HISS predicts that interstitial H near the Ge(001)/HfO2 interface (2.3 Å deep on the Ge side of interface 2, lower Ge(001)/HfO2, 2 Ge bonds at q = +1, 1 Ge bonds at q = -1) (remark: one site in one model; shallow levels aren't counted; its depth differs with its charge) has a most stable charge state over the full Ge bandgap of -1 e.
DFT-r2SCAN predicts that a regular Ge-Ge bond with added 2 H near the interface of nitrided GeO2 on Ge(001) (1.1 Å into the Ge from interface 2) (remark: one site in one model; shallow levels aren't counted) has a most stable charge state over the full Ge bandgap of 0.00 e.